Simulation summary

## WTiO$_{4}$ [#8]
PW91 results
density of states within about 0.4 eV of the Fermi level: 0.266 states/eV per atom

## TaW2ZrSe5S3 [Pm]
r2SCAN+D3(BJ) results
density: 7.434 g/cm³
mean distance to the nearest neighbour: 2.494 Å
lattice constant a: 5.874 Å
lattice constant b: 3.366 Å
lattice constant c: 12.78 Å
β of the conventional cell: 91.25 °

## Bi$_{3}$Se$_{4}$ [#166], freestanding sheet, 1 layer
PBE+D3(BJ) results
formation energy: -0.3 eV/atom

## (010)-oriented Mg$_{2}$CdO$_{3}$ surface [#71], 4.5 Å film
MACE-MPA-0 (machine-learned potential) results
surface energy: 0.6 J/m2